First-principles data

In<sub>5</sub>B<sub>2</sub>Sb<sub>7</sub> in R3m | PBE | calculated band gap 0.00 eV
Ga4Al2N5As in P3m1 | PBEsol | calculated band gap 0.00 eV
ordered Ge<sub>0.5625</sub>Si<sub>0.4375</sub> in Cm | HSE03 | calculated band gap 0.90 eV
CoZnAsBr in R3m, +1.2% biaxial strain in the (0001) plane | PBE | calculated band gap 0.00 eV
vacancy-ordered double perovskite caesium hafnium iodide, biaxially strained by +1% in the (110) plane | RPBE | calculated band gap 2.41 eV
AsBrLi2Rb2 in R3m | HSEsol | calculated band gap 0.77 eV
SiO2 in P6222 | rSCAN | calculated band gap 6.19 eV; vs lab value: SiO2 (phase not stated): band gap 9.0 eV (indirect)
Ba<sub>2</sub>SnTiO<sub>6</sub> in P4/mmm | PBEsol | calculated band gap 1.93 eV